First-principles data

When Sb_Si in zinc-blende Ge0.5Si0.5 (F-43m) is calculated with HSE06 + a hydrogenic model with r2SCAN's band mass (remark: this method missed its lab check), the charge-state transition level (+/0) referenced to the VBM is 1.07 eV and the charge-state transition level (+/0) under the CBM is 0.02 eV.
When Zr_i in 4H-silicon carbide (in the energetically most favorable arrangement on its migration route) is calculated with DFT-r2SCAN (remark: the supercell may bias an open shell's anisotropy; not checked against measurements), the minimum principal component of the elastic dipole tensor for q = 0 (positive = expansive) is 26.1 eV, the second-largest principal component of the elastic dipole tensor for charge state 0 (positive if the defect expands the lattice) is 29.1 eV and the maximum eigenvalue of the elastic dipole tensor Pij for q = 0 (positive = expansive) is 43.3 eV.
When the reaction Si-N + H2O → Si-OH + H-N of one molecule with one Si-N bond in amorphous SiOCN with 11% H (modelled as Si40O40N18C10H14) (at one 1.72 Å bond picked as typical, with the attacked Si bonded to 2 O and 2 N, and the leaving N to 3 Si at angles of 122° and 127° to the bond) is calculated with r2SCAN+rVV10 (remark: this method missed its lab check on reaction energies; the glass is a bond-switching model; the attacked bond doesn't fully break), the change in Gibbs free energy on reaction at 1 bar per gaseous species and 25 °C is 1.57 eV, the change in Gibbs free energy on reaction at 1 bar per gaseous species and 400 °C is 2.19 eV and the change in Gibbs free energy on reaction at 1 bar per gaseous species and 900 °C is 2.98 eV.
We ran DFT (LDA) on wurtzite GaN doped with 16.7% B on the cation sites (film orientation (0001), -2% biaxial strain, Ga40B8N48 simulation cell, one quasi-random structure) (remark: not checked against measurements) and found that its electromechanical coupling factor kt² is 0.1 %.
We ran DD-PBE0 on r2SCAN+rVV10 geometries on perovskite (SrHfO3)_8 containing 2 substitutional Ba at Sr positions (single stress-free SQS cell, P21/m) (remark: not checked against measurements) and found that its computed band gap Eg is 6.10 eV.
When the gas-phase reaction Al(CH3CH(CH3)O)(CH3)2 + SiF(OSiH3)3 → Al(CH3)2F + Si(OSiH3)3(OCH(CH3)2) (second reactant: a molecular model of a fluoride; surface modeled: silica) is calculated with collision theory for hard spheres 5 Å across (remark: not checked against measurements; no saddle was found, and the real rate may be far lower; the pair has a much lower bound form, so the molecule may stay on the site instead; a second search found a slower path, over a saddle), the upper bound on log10(k∞/cm³ molecule⁻¹ s⁻¹) at 100 °C is -9.6, the upper bound on log10(k∞/cm³ molecule⁻¹ s⁻¹) at 200 °C is -9.5, the upper bound on log10(k∞/cm³ molecule⁻¹ s⁻¹) at 300 °C is -9.5 and the upper bound on log10(k∞/cm³ molecule⁻¹ s⁻¹) at 400 °C is -9.5.
When YRu4Sn6 intermetallic (I-42m) is calculated with DFT-r2SCAN, the unit-cell parameter a is 6.867 Å and the c lattice constant is 9.802 Å. Experimentally, it has a = 6.84, c = 9.786 Å.
When antipolar orthorhombic (Pbca) ZrO2 with Ba on 3.12% of the cation sites and compensating vacancies on 1.56% of the O sites (clamped to the polar phase's (111) plane at +3% biaxial strain, in its own lowest orientation, one quasi-random Zr31BaO63 cell) is calculated with DFT-r2SCAN (remark: not checked against measurements), the energy relative to the polar orthorhombic Pca2_1 film is 9.9 meV per formula unit.
When the reaction CN* → C* + N* on Si-terminated PtSi(011) (axes b < a < c) is calculated with RPBE//rev-vdW-DF2 (remark: the surface itself rearranges; a much lower path may exist), the forward activation barrier from the adsorbed reactant is 4.02 eV.
When N on O's site next to interstitial Cu in alpha-Al2O3 (R-3c) (in its lowest form at each charge) is calculated with DD-r2SCAN (remark: the supercell may bias an open shell's anisotropy; not checked against measurements), the lowest principal value of the defect elastic dipole, q = +1, Fermi energy at the valence-band maximum (expansion positive) is 9.9 eV, the elastic dipole P_mid (intermediate eigenvalue, positive for outward expansion of the crystal), charge +1, EF = VBM is 14.2 eV and the largest eigenvalue of the defect force-dipole tensor at charge +1, with the Fermi level at the valence band edge (positive when the defect expands the lattice) is 35.0 eV.
When random substitution of titanium by silicon in titanium monosilicide (Pnma) (12.0 defects per 100 lattice sites, i.e. 24% of the Ti sublattice) is calculated with LDA on PBEsol geometries (remark: the lattice partly rebuilt itself on relaxing), the DOS at EF is 0.52 states/(eV atom).
When an In atom (bonded to 5 O at 2.06 to 2.23 Å) in InGaZnO4 (amorphous, low density, 4.75 g/cm³) (sample 1, generated by quenching, no defect introduced) is calculated with HSE06 on r2SCAN geometries (remark: such values missed their lab check, which had only other elements; a learned potential made the glass), the ¹¹⁵In C_Q is 453 MHz.
When one Cr adatom on unsupported graphene with one missing C atom, under 6% biaxial tension is calculated with rev-vdW-DF2 on r2SCAN+rVV10 geometries (remark: the same calculation in r2SCAN+rVV10 missed its lab check), the E_bind at the most favourable binding site, free-atom reference, positive when bound is 7.58 eV, the transition-state energy for penetration relative to the free atom is -6.49 eV, the energy at the global minimum site vs. adatom on the pristine sheet is -6.75 eV and the ETS for penetration vs. adatom on the pristine sheet is -5.66 eV.
We ran ωB97M-V/C-PCM//B3LYP-D4 on the reaction in which the F⁻ anion in water splits the Si–N bond of Si(NH2)-NH at one vertex of a Si4(NH)6 cage mimicking silicon nitride (all other vertices bearing H) (associative attack at 1 molar etchant, with 3 more water molecules included explicitly) (remark: this method missed its lab check; the change with temperature is unreliable; ωB97M-V's Si-N barriers are far below those from measured etch rates) and found that its per-bond log10 TST rate (rate in s⁻¹) for 1 M etchant at T = 80 °C is 2.2.
When the elementary step PF3* → PF2* + F* on the Ru/Si-terminated (110) surface of RuSi in the CsCl structure type is calculated with RPBE//rev-vdW-DF2, the forward activation barrier from the adsorbed reactant is 1.24 eV and the ETS relative to the gas-phase reactant is 0.27 eV.
We ran r2SCAN+rVV10 on Zn_Sn in free-standing puckered monolayer SnSe and found that its ground-state charge for electron chemical potential at midgap is 0.00 e.
We ran RPBE + defect scattering theory on AuAl intermetallic (P21/m) (unit cell angle β = 92°) (remark: not checked against measurements; this defect holds the excess only below a site fraction of about 8e-03 at 400 °C) and found that its dilute-limit residual resistivity per atomic percent excess Au, compensated by an Al vacancy on the 2e Al site with nearest-neighbor Au at 2.59 Å is 22.4 μΩ·cm.
When W_Ga in hexagonal gallium nitride (defects of charge +3 at 1×10²⁰ cm⁻³, no scattering by free electrons or holes, mean over crystal directions) is calculated with PBEsol (partly with r2SCAN force constants) + T-matrix and Boltzmann transport (remark: the same calculation in r2SCAN missed its lab check on dopants that give free carriers; the defect's scattering is probably a little low; from a small supercell, whose images affect the defect strongly), the lattice contribution to thermal conductivity at 300 K including boundary scattering with Lb = 20 nm is 13.3 W/m-K, the lattice contribution to thermal conductivity at 300 K including boundary scattering with Lb = 100 nm is 24.7 W/m-K and the lattice contribution to thermal conductivity at 300 K including boundary scattering with Lb = 1000 nm is 43.7 W/m-K.
When Ca-doped tetragonal (P42/nmc) Hf0.5Zr0.5O2 with Ca on 9.38% of cation sites and compensating vacancies on 4.69% of O sites (fully relaxed Zr15Hf14Ca3O61 supercell, one special quasi-random structure) is calculated with DFT (LDA) (remark: the same calculation in r2SCAN+rVV10 missed its lab check; the tetragonal cell is distorted, and is tetragonal only on average; nearer to cubic than to tetragonal), the average low-frequency dielectric constant at constant strain is 26.0, the smallest eigenvalue of the static εr tensor at zero strain change is 23.3, the middle principal static relative permittivity at fixed strain is 25.6 and the maximum principal value of the clamped static dielectric tensor (constant strain) is 29.2.
We ran ωB97M-V/SMD//B3LYP-D4 on the aqueous cleavage of the Si-O bond of Si(OH)2-O in the ring Si(OH)2O(SiH2O)3 (a cluster model of SiO2) by HF with H3O⁺ (3 extra explicit H2O, [preassociated etchant] = 1 M, associative mechanism) (remark: this method missed its lab check; the change with temperature is unreliable) and found that its ΔG‡(80 °C, largest rise from reactants or any earlier minimum) is 70.8 kJ mol⁻¹ and its common logarithm of the transition-state theory (TST) rate per bond per second with 1 molar pre-associated etchant at 80 °C is 2.4.
We ran r2SCAN+rVV10 on the etch step (*O)2SiF2 + HCl(g) → (*O)SiClF2 + *OH (HCl breaking the Si-O back bond; once the site has reacted with 1 HF) on OH-terminated a-SiO2, 4.1 OH/nm² (initial first coordination shell of one Si: F at 1.57, 1.58 Å and O at 1.59, 1.61 Å, in-plane cell area 1.45 nm²) (remark: this method missed its lab check on barriers; one patch of a glass that a learned potential made; one site of one small amorphous model; the surface is metastable, as it has a lower form) and found that its activation energy from the adsorbed state is 1.33 eV, its relative energy of the transition state, with the separated reactants as zero is 0.92 eV and its reverse barrier is 0.94 eV.
When the gas-phase ion-pair formation e⁻ + IrF2Cl2 → IrFCl2⁺ + F⁻ + e⁻ is calculated with CCSD(T)//ωB97X-D3(BJ) (remark: not checked against measurements; a ground state's spin is unsure), the thermodynamic threshold energy at 0 K is 9.76 eV.
When Li migration by the vacancy mechanism in RuAl (Pm-3m) (on Ru's site, paired with a vacancy of Ru) is calculated with optB86b-vdW on r2SCAN geometries (remark: not checked against measurements; an upper bound; activation energies built on it missed their lab check), the migration barrier in all three dimensions is 2.24 eV and the highest transition-state energy among the impurity hops, referenced to the ground-state impurity–vacancy complex is 1.14 eV.
We ran transition-state theory on optB88-vdW//r2SCAN+rVV10 on the reaction aniline → C6H6N* + H* (by C-H scission, on the surface's metal atoms) on W(110)-(2×1)-O (0.5 ML, threefold hollow sites) (1.13 nm² supercell, gas pressure 10 Pa) (remark: r2SCAN+rVV10 missed its lab check on sticking probabilities; assumes that the H is carried off) and found that its log10(r_net / s⁻¹) per site at 150 °C, competing reactions neglected is 0.5, its log10(r_net / s⁻¹) per site at 250 °C, competing reactions neglected is 0.6, its log10(r_net / s⁻¹) per site at 350 °C, competing reactions neglected is 0.4 and its log10(r_net / s⁻¹) per site at 450 °C, competing reactions neglected is 0.2.